Calculated properties

formula & system & functional & remark & result \\
\hline
silicon-doped ZrO$_{2}$ in the polar Pca2_1 phase, Si on 6.25% of cation sites & epitaxially strained to the (001) plane of the polar phase at +3% biaxial strain, in its own lowest-energy orientation, single Zr$_{30}$Si$_{2}$O$_{64}$ SQS & r2SCAN+rVV10 & the best-oriented polar phase is strongly distorted & CN_eff(Si) 4.5; average bond length of Si 1.712 Å; CN_eff(Zr) 6.0; average bond length of Zr 2.127 Å; CN_eff(O) 2.8; average bond length of O 2.077 Å \\
polar orthorhombic (Pca21) HfO2 with Si on 6.25% of the cation sites & (111) film at +2% biaxial strain, one quasi-random Hf30Si2O64 cell & r2SCAN+rVV10 & the polar phase is strongly distorted & CN_eff(Si) 5.0; average bond length of Si 1.783 Å; CN_eff(Hf) 6.3; average bond length of Hf 2.116 Å; CN_eff(O) 3.0; average bond length of O 2.079 Å \\
antipolar orthorhombic (Pbca) Hf0.5Zr0.5O2 with Si on 6.25% of the cation sites & clamped to the polar phase's (111) plane at -2% biaxial strain, in its own lowest orientation, one quasi-random Hf15Zr15Si2O64 cell & r2SCAN+rVV10 & - & CN_eff(Si) 5.2; average bond length of Si 1.799 Å; CN_eff(Hf) 6.7; average bond length of Hf 2.122 Å; CN_eff(Zr) 6.7; average bond length of Zr 2.133 Å \\
silicon-doped HfO$_{2}$ in the polar Pca2_1 phase, Si on 6.25% of cation sites & cell and ions relaxed to zero stress, single Hf$_{30}$Si$_{2}$O$_{64}$ SQS cell & r2SCAN+rVV10 & - & CN_eff(Si) 5.3; average bond length of Si 1.798 Å; CN_eff(Hf) 6.4; average bond length of Hf 2.115 Å; CN_eff(O) 3.1; average bond length of O 2.080 Å \\
P42/nmc tetragonal HfO$_{2}$ containing 9.38% silicon on the metal sites & cell and ions relaxed to zero stress, single Hf$_{29}$Si$_{3}$O$_{64}$ SQS cell & r2SCAN+rVV10 & the tetragonal cell is distorted, and is tetragonal only on average & CN_eff(Si) 4.0; average bond length of Si 1.665 Å; CN_eff(Hf) 6.3; average bond length of Hf 2.117 Å; CN_eff(O) 2.8; average bond length of O 2.033 Å \\